At the transition-state theory on r²SCAN+rVV10 level, one Ar atom in vitreous Na2Si2O5 (at one cell's bottleneck, in a ring of 2 Na, 4 Si and 6 O atoms, centred 2.13 Å from the nearest atom of the undisturbed glass, closest contact Ar to Na 2.53 Å) (remark: not checked against measurements; a learned potential made the glass; bonds of the glass change; uncertain by an order of magnitude or more; a real film may be far more permeable) shows a log10 of the permeability in mol/(m s Pa) (that cell's, dilute gas, 25 °C) of -42.2, a log10 of the permeability in mol/(m s Pa) (that cell's, dilute gas, 200 °C) of -31.8 and a log10 of the permeability in mol/(m s Pa) (that cell's, dilute gas, 400 °C) of -26.5.
According to one-shot HSE06 on r²SCAN+rVV10 orbitals and geometries, a free-standing (110) film of 6 cation layers cut from tetragonal (P42/nmc) Hf0.5Zr0.5O2 (indexed on a 3.6 × 3.6 × 5.2 Å cell, Hf and Zr in alternate planes, with 1 NH3 taken up on each face per 26 Å² cell) (remark: not checked against measurements; the bare film is only metastable; it may have no barrier to the lower form; only metastable) has an energy change from the bare film (per NH3 taken up, negative if favorable) of -1.034 eV.
At the LC-ωPBE-D3(BJ)/SMD//B3LYP-D4 with no outer waters and a literature proton hydration energy level, the aqueous half-reaction [Cu(NH3)5(H2O)]³⁺ + e⁻ ⇌ [Cu(NH3)5]²⁺ + H2O (remark: the same calculation in ωB97M-V/SMD missed its lab check; the method's mean absolute error on like measurements is 0.44 V) shows a standard reduction potential vs SHE of 2.36 V.
At the r²SCAN level, cleavage on the (100) plane of CuBe (space group Pm-3m) (cut between atomic planes 1.34 Å apart, with Cu outermost on one side and Be on the other) shows a density of broken bonds of 84.1 per nm² and a longitudinal elastic stiffness along the plane's normal of 210 GPa.